| Compound | Symmetry | System | Method | Remark | Result |
|---|---|---|---|---|---|
| free-standing HfO2 slab (parent phase: antipolar orthorhombic Pbca, orientation: (100), cation layers: 6) | - | indexed on a 10.0 × 5.2 × 5.0 Å cell, at -3% biaxial strain, bare | r2SCAN+rVV10 | not checked against measurements; it may have no barrier to the lower form; only metastable | average Bader charge on the cations of cation plane 1, counting from the surface of higher vacuum energy 2.58 e; average Bader charge on the cations of cation plane 2, counting from the surface of higher vacuum energy 2.64 e; average Bader charge on the cations of cation plane 3, counting from the surface of higher vacuum energy 2.64 e; average Bader charge on the cations of cation plane 4, counting from the surface of higher vacuum energy 2.65 e; average Bader charge on the cations of cation plane 5, counting from the surface of higher vacuum energy 2.64 e; average Bader charge on the cations of cation plane 6, counting from the surface of higher vacuum energy 2.58 e |
| interstitial Y solute atom in hydrogenated amorphous silicon carbonitride SiCN:H (21% H) | - | charge +1, mean over cells | r2SCAN meta-GGA | the glass is a bond-switching model; the guest binds to a flaw of the glass in some cells | atoms-in-molecules charge of Y in the pre-migration state 2.03 e; net spin moment at the initial site of the migration path 0.0 Bohr magnetons; distance from Y to its nearest atom at the start of migration 2.12 Å; E_strain of the glass (initial state of migration) 3.66 eV |
| reaction Si3H8* → SiH3SiH2SiH2* + H* on Si-terminated tetragonal MoSi2(112) precovered with 2.4 (CH3)3CN per nm² | - | 1.65 nm² cell | RPBE//rev-vdW-DF2 | the clean surface's cell may differ in width | ETS(covered) − ETS(clean), both relative to the gas phase 0.93 eV |
| OH⁻ attack on the Si-Si bond of Si(OH)3-SiH2PH2 in water (cluster model of P-doped silicon) | - | 3 further explicit waters, etchant at 1 mol/L, associative path | ωB97M-V/SMD//B3LYP-D4 | this method missed its lab check | electronic energy of the exit-channel complex relative to the separated-reactant asymptote -186.5 kJ mol⁻¹ |
| NiAl | Pm-3m, no. 221 | defect pair of chlorine and off-center oxygen, each replacing one nickel atom,, CsCl type structure, 108-site supercell, 5.27 Å apart, on lattice sites 4.96 Å apart, sharing no host neighbours, O beside 4 Al and 1 Ni | r2SCAN meta-GGA | - | nearest O–Al separation 1.97 Å; off-center displacement of O 1.14 Å |
| wurtzite AlN | P63mc | S on N's site next to a vacancy of Al, in its lowest form at each charge | r2SCAN meta-GGA | not checked against measurements | charge-state transition level (2−/1−) referenced to the VBM 1.99 eV; pressure dependence of the (-1/-2) level above EV, d(ET − EV)/dP 5 meV/GPa; pressure coefficient of the (-1/-2) transition level relative to the conduction band, as depth below the CBM 37 meV/GPa |
| clean NiSi(010) surface (indexed in Pnma with b as the shortest axis) | - | Si atom (bonded to 3 H and N, and to 2 Ni of the surface) of intact adsorbed SiH3(NEt2), coverage 0.89 per nm² | r2SCAN+rVV10 | the thin slab distorts; the surface is metastable, as it has a lower form | length of the shortest silicon–hydrogen bond 1.48 Å; longest Si-H bond distance 1.71 Å; d_Si-N 1.87 Å; shortest Si–Ni bond length to the surface 2.21 Å; longest adsorbate–surface Si–Ni bond 2.26 Å; z coordinate relative to the highest non-hydrogen atom of the slab without adsorbate 2.0 Å |
| N-vacancy defect near the interface between Al2SiO5 and GaN(0001) | - | 6.1 Å into the GaN from interface 2, the N face, (000-1), of GaN against Al2SiO5, at a site bonded to 4 Ga | r2SCAN meta-GGA | one site in one model; a metastable level in HSE06; not converged with the cell's size; an unsure charge correction; the same calculation in HSE06 missed its lab check | (+3/+2) charge transition level above the VBM of GaN 0.42 eV |
| zinc-blende SiGe | F-43m, no. 216 | gold incorporated on the silicon sublattice, an ordered alloy, charge 0, spin 1/2, about Cs symmetry, nucleus: Ge with 3 Si at 2.35 to 2.39 Å and 1 Au at 2.43 Å, 4.06 Å from the atom with the most spin | DD-PBE0 on HSE06 geometries | not the lowest state that a search found; the ground state is unsure; sensitive to the k-mesh; rough, as it's sensitive to the k-mesh; the isotropic part lacks core polarization | ⁷³Ge isotropic HF parameter a -1.44 MHz; ⁷³Ge anisotropic hf coupling A_aniso (A∥ = A_iso + 2A_aniso) -1.23 MHz |
| elementary step CH3C(CH3)NCCHN* → CH3C(CH2)NCCHN* + H* at the Co/Si-terminated (110) surface of CoSi2 | - | - | rev-vdW-DF2 | this method missed its lab check | ETS − EIS, with the adsorbed reactant as initial state 1.02 eV |
| Li-doped wurtzite ZnO with 4.17% cation substitution and compensating O vacancies on 2.08% of O sites | - | stress-free, one quasi-random Zn46Li2O47 cell | DFT-LDA | not checked against measurements | static relative permittivity εr normal to c at constant strain 9.14; ε33^S (static) 9.94 |
| the reaction cyclo[C(O)CH2CH2CHCHCH2CH2CH]* → cyclo[C(O)CH2CH2CCHCH2CH2CH]* + H* on Pt(111) | - | - | harmonic transition-state theory on rev-vdW-DF2 | this method missed its lab check on barriers | log10(k1/s⁻¹), forward step, T = 200 °C 7.4; log10(k1/s⁻¹), forward step, T = 300 °C 8.4; log10(k1/s⁻¹), forward step, T = 400 °C 9.2; log10 of the reverse rate constant in s⁻¹ at 300 °C, per site at unit coverages 6.6 |
| hydroxylated α-Al2O3(0001) surface with 15.3 bridging OH groups per nm² | - | In atom (bonded to 6 O, and to O of the surface) of intact adsorbed In(acac)3, coverage 0.73 per nm² | r2SCAN ΔSCF on r2SCAN+rVV10 geometries | not checked against measurements | core-level In 3d5/2 binding-energy shift (relative to In bonded to 6 O in gaseous In(acac)3) -0.25 eV; initial-state part of the In 3d5/2 shift (relative to In bonded to 6 O in gaseous In(acac)3) 0.53 eV; final-state (screening) part of the In 3d5/2 shift (relative to In bonded to 6 O in gaseous In(acac)3) -0.78 eV |
| gaseous RhCp(vtms) | - | name: (cyclopentadienyl)(vinyltrimethylsilane)rhodium | ωB97X-D3(BJ) | - | shortest distance from the central rhodium atom to a ligand carbon atom 2.090 Å; largest Rh–C separation between centre and ligand 2.270 Å; Cp-Rh-vtms angle 139 degrees |
| BF3 on an isolated monolayer of WSe2 | - | coverage 0.66 per nm², intact | r2SCAN+rVV10 | - | surface distortion energy 0.00 eV; E_def(adsorbate) 0.01 eV; interaction energy of the deformed adsorbate and surface -0.26 eV; dispersion component of the adsorption energy from the nonlocal correlation functional -0.15 eV; ZPE change on adsorption 0.01 eV; harmonic wavenumber of the highest-frequency adsorbate mode 1437 cm-1 |
| β-Si3N4(0001) with 6.0 NH2/nm² and 6.0 NH/nm² | - | band of the symmetric N-H stretch of weakly hydrogen-bonded NH2 bonded to Si (one mode per cell) at the reacting site before the step N-H* + SiHCl3 → N-SiHCl2* + HCl, 1.5 nm² cell | rev-vdW-DF2 | such values missed their lab check in r2SCAN+rVV10 | ν̃_harm 3392 cm-1 |
| interstitial O atom in the vicinity of the a-Al2O3/a-InGaZn4O7 interface | - | 6.7 Å into the amorphous InGaZn4O7 from interface 1, bonded to 2 O at charge +2, bonded to 1 Ga + 1 In + 2 Zn at charge -2 | HSE06 hybrid DFT | one site in one model; a metastable level; the glass itself may hold the carrier; this method missed its lab check | (+2/+1) charge transition level above the a-InGaZn4O7 VBM 0.91 eV; conduction band minimum of amorphous InGaZn4O7 minus the (+2/+1) charge transition level 1.56 eV; (+2/+1) charge transition level above the a-Al2O3 VBM 0.58 eV; conduction band minimum of amorphous Al2O3 minus the (+2/+1) charge transition level 4.86 eV; (+1/0) charge transition level above the a-InGaZn4O7 VBM 0.84 eV; conduction band minimum of amorphous InGaZn4O7 minus the (+1/0) charge transition level 1.63 eV |
| surface obtained by adding 8.9 O atoms per nm² to bare Al(110) | - | recoil ejection of Al from the surface, kick along the outward normal to the Al atom, which has 2 Al-Al and 4 Al-O bonds to the surface and lies 0.49 Å below the highest atom, 0.90 nm² cell at 0 K | RPBE on r2SCAN geometries | the same calculation in r2SCAN missed its lab check on differences between elements' cohesive energies | single-point removal energy of neutral Al with no geometry optimization 11.48 eV |
| a-HfO2 between two TaN(001) contacts (4.8 extra O/nm²) | - | Hf atom (bonded to 6 O at 1.98 to 2.28 Å; bonded to the added O; 3.0 Å into the amorphous HfO2 from the electrode's outer plane) at interstitial O (1.9 Å into the amorphous HfO2 from the electrode's outer plane) in a stack | LAK ΔSCF on r2SCAN geometries | atoms' shifts narrowly missed their lab check; one small model of the interface; the stack has a lower, rebuilt form; includes a wider rearrangement of the stack; without the defect, a final state screened by an electron from the metal, up to 1 eV under the poorly screened one; a final state screened by an electron from the metal, up to 1 eV under the poorly screened one; the frozen core made Hf's shifts 21% too large in test molecules | Hf 4f binding energy shift with respect to the same atom without the defect -0.08 eV |
| a-SiOₓ (x = 1.5, Si44O66 model) | - | reaction Si-O + HCl → Si-Cl + H-O of one molecule with one Si-O bond, at one 1.66 Å bond picked for a low transition state, with the attacked Si bonded to 3 O and 1 Si, and the leaving O to 2 Si at an angle of 121° to the bond, in the product | r2SCAN+rVV10 | the glass is a bond-switching model | Si···O separation of the attacked centre and the leaving atom 3.52 Å; Si(attacked)–Cl(molecule) distance 2.09 Å; distance d(Cl–H) between the molecule's Cl and the H being transferred 2.12 Å; separation between the departing oxygen and the hydrogen being transferred 0.97 Å |
| Ru(0001) with 1 ML of H in fcc sites | - | C atom (in a molecule with no bond to the surface; bonded to 3 H and Si; one of 2 alike) of intact adsorbed SiMe2(NMe2)2, coverage 0.99 per nm² | PBEsol ΔSCF on r2SCAN+rVV10 geometries | not checked against measurements; at best metastable, as a reacted form is lower; the hole is probably overscreened in this small cell; a charge-transfer final state, so the main line may lie higher | vacuum-referenced C 1s binding-energy shift (work function of the adsorbate-free surface added) vs. gas-phase SiMe2(NMe2)2 (C bonded to 3 H and Si) 0.05 eV |
| α-cristobalite SiO2(101) with a single-silanol density of 4.9 nm⁻² | - | reaction O-Sn(NMe2)3* + H2 → O-SnH(NMe2)2* + HNMe2 (co-reactant's ligand exchange; following O-H* + Sn(NMe2)4 → O-Sn(NMe2)3* + HNMe2; the grafted Sn is bonded to one O of the surface), 1.63 nm² cell | HSE06-D3(BJ)//r2SCAN+rVV10 with a CCSD(T) cluster correction | r2SCAN+rVV10 missed its lab check on barriers | ΔE‡ relative to the adsorbed reactants 1.03 eV; ETS relative to the separated reactants 0.91 eV; Ea,rev (from adsorbed products) 1.42 eV; effective barrier with desorption included (largest climb from any state to a later one along the reaction path) 1.03 eV |
| dissociation of C2H6* into C2H5* and H* on the Si-terminated HfSi(210) surface (lattice parameters b < c < a) | - | - | harmonic transition-state theory on optB88-vdW//rev-vdW-DF2 | the same calculation in rev-vdW-DF2 missed its lab check on barriers | log10(k1/s⁻¹), forward step, T = 200 °C 2.0; log10(k1/s⁻¹), forward step, T = 300 °C 3.8; log10(k1/s⁻¹), forward step, T = 400 °C 5.1; log10 of the reverse rate constant in s⁻¹ at 300 °C, per site at unit coverages 9.5; reactive sticking coefficient at 300 °C (log10) -7.5 |
| reaction Mo(CH2CHCH2)Cp(CO)2* → Mo(CH2CHCH2)Cp(CO)* + CO* on Mo(321) precovered with 1.8 (Cp) per nm² | - | 1.67 nm² cell | RPBE//rev-vdW-DF2 | the clean surface was searched harder than the layer | ETS(covered) − ETS(clean), both relative to the gas phase 1.16 eV |